Simulation summary

1. ordered W0.5Mo0.5 (Ama2, #40): DFT-LDA (remark: doubtful: it includes the strain energy of another functional's geometry) ΔHf 0.11 eV/atom
2. BaCuMnF6 (P-31c): PBE+U ΔHf -2.99 eV/atom
3. ordered Ga1.5In0.5O3 (R3, #146): r2SCAN meta-GGA ΔHf -1.99 eV/atom
4. europium lead germanide (Eu5PbGe5) (P-6m2, #187): PBE+U ΔHf -0.43 eV/atom
5. Ga3N2P (P3m1, #156): DFT (PBE) (remark: doubtful: it includes the strain energy of another functional's geometry) ΔHf -0.23 eV/atom
6. Ni2CuSn intermetallic (Amm2, #38): PET-OMat-S (machine-learned potential) ΔHf -0.12 eV/atom
7. Mg3Zn3S5Se (P3m1, #156): r2SCAN meta-GGA ΔHf -1.28 eV/atom
8. LuPt5 intermetallic (P6/mmm, #191): PET-OMat-S (machine-learned potential) ΔHf -0.65 eV/atom
9. TiSiCO6 (P2, #3): DFT (PBE) ΔHf -2.20 eV/atom
10. Al3Se2S (Cm, #8): PBE+D3(BJ) ΔHf -0.74 eV/atom
11. ordered SnS1.5Te0.5 (R-3m, #166): DFT (PBEsol) ΔHf -0.32 eV/atom
12. ordered PbS0.125Se0.875 (Pmmm, #47): rev-vdW-DF2 ΔHf -0.58 eV/atom
13. LuTaO4 (lutetium tantalate) (P2/c, #13): BLYP ΔHf -3.53 eV/atom
14. MgCd3S2Se2 (P3m1): DFT (PBE) ΔHf -0.78 eV/atom
15. magnesium tin zinc oxide (MgSn3Zn2O6) (P4mm, #99): rev-vdW-DF2 ΔHf -1.51 eV/atom
16. Zn2MnFeF10 (P21/c): PBE+U ΔHf -2.64 eV/atom
17. ordered GaP0.5As0.25Sb0.25 (P-42m, #111): AM05 ΔHf -0.27 eV/atom
18. sodium hafnium chloride (Na2Hf3Cl8) (R3m, #160): r2SCAN meta-GGA ΔHf -1.74 eV/atom
19. cesium rubidium tin iodide (CsRbSnI6) (F-43m, #216): DFT (PBE) ΔHf -1.04 eV/atom
20. CaSnO3 (calcium tin oxide) (R3m, #160): DFT-LDA ΔHf -2.43 eV/atom
21. cesium copper scandium bromide (Cs2CuScBr6) (P4/mmm, #123): DFT (PBEsol) ΔHf -1.56 eV/atom
22. ordered ReS1.5Se0.5 (P3m1, #156): PET-OMAD-S (machine-learned potential) (remark: doubtful: it includes the strain energy of another functional's geometry) ΔHf -0.29 eV/atom
23. Sc2AlN3 (Cm): MACE-MPA-0 (machine-learned potential) ΔHf -1.60 eV/atom
24. sodium copper bromide (NaCuBr2) (R-3m, #166): DFT (PBEsol) ΔHf -0.90 eV/atom